Computed values

Formula  Space group  System  Functional  Remark  Result
InGa5BP7  R3m  -  DFT-PBEsol  -  energy of formation -0.2 eV per atom
BC8 Si  -  at 2 GPa  GFN1-xTB (tight binding)  -  lowest optical phonon at the zone centre (negative if imaginary) 137.7 cm⁻¹
Ga3AlN2P2  Cm  -0.75% uniaxial strain along [010]  PET-OMat-S+D3(BJ) (machine-learned potential)  -  volume 15 Å³ per atom
CoNi2Ga3  P4/mmm  at 6 GPa  SevenNet-0 (machine-learned potential)  -  lowest optical phonon at the zone centre (negative if imaginary) 104.5 cm⁻¹
D019 WCo3  P63/mmc  -3% uniaxial strain along [0001]  r2SCAN+rVV10  -  density of states within about 0.2 eV of the Fermi level 0.571 states/eV per atom; spin polarisation near the Fermi level -2.28 %; largest spin moment on one atom 0.496 μB; energy relative to the unstrained cell 11.70 meV/atom; uniaxial stress, positive in tension -12.15 GPa
W2MoNi  P4/mmm  -  PET-OMat-S (machine-learned potential)  -  shear modulus (Hill average) 66.54 GPa; Young's modulus (Hill average) 184.0 GPa; elastic constant C11 292.5 GPa; elastic constant C12 236.9 GPa; elastic constant C13 250.9 GPa; elastic constant C33 283.1 GPa
InAl2As3  I-4m2  -  DFT-HSE06  -  calculated band gap 1.9 eV
MgZrN2  R-3m  -  DFT-HSE06  -  volume 11 Å³ per atom
Rb2LiAlCl6  Fm-3m  -  rSCAN  -  calculated smallest direct gap 4.768 eV
RbLi2AsBr6  R-3  -  DFT-r2SCAN  without LO-TO splitting  top optical phonon 286 cm⁻¹
ZrIrNiSi2  I-4m2  on the lattice of ZrCoNiSi2  DFT-HSE06  -  lowest optical phonon at the zone centre (negative if imaginary) 151.6 cm⁻¹
Zr3TiN4O2  Cm  -  r2SCAN+rVV10  doubtful  mean electron mass 1.16 electron masses
VMoSe3Te  P3m1  -  DFT-r2SCAN  -  net moment 0.2 μB per atom
CdZn2STeSe  C2  -  DFT-r2SCAN  -  lowest optical phonon at the zone centre (negative if imaginary) 49.50 cm⁻¹; mean electronic relative permittivity 6.678; long-wavelength refractive index (mean over directions) 2.584
ZrCoNiSi2  I-4m2  +1% uniaxial deformation along [001]  DFT-r2SCAN  -  lattice constant a 3.748 Å; lattice constant c 9.686 Å; density 6.470 g/cm³; mean distance to the nearest neighbour 2.379 Å; shortest distance from Ni to its first shell of neighbours 2.248 Å; longest distance from Ni to its first shell of neighbours 2.248 Å
Ag2VPO6  C2/m  biaxial ε∥ = +1%, (010) plane  DFT-HSE06  -  calculated band gap 3.3 eV
Ba2Li3Ge  R-3m  -  AM05  -  density of states within about 0.2 eV of the Fermi level 1.086 states/eV per atom
InGaAl2P2Sb2  P2  -  DFT-PBEsol  -  lowest optical phonon at the zone centre (negative if imaginary) 51.87 cm⁻¹
CaPtAs2O8  C2/m  -  PBE0  -  calculated band gap 4.1 eV
CsRbNaP  P63mc  -  AM05  -  highest zone-centre vibration of the computed cell 177.1 cm⁻¹; energy of mixing from Rb2NaP and Cs2NaP in the P63/mmc structure 6.521 meV/atom
ordered HgS0.25Te0.75  P3m1  -  MACE-MPA-0 (machine-learned potential)  -  lowest optical phonon at the zone centre (negative if imaginary) 19.35 cm⁻¹
ZnN6  P21/c  +0.75% uniaxial deformation along [010]  HSE06+D3(BJ)  -  volume 14 Å³ per atom
InB4Sb5  Imm2  -  DFT-r2SCAN  -  energy of formation 0.4 eV per atom
MgZrCu4  F-43m  -  WC  -  energy of formation -0.2 eV per atom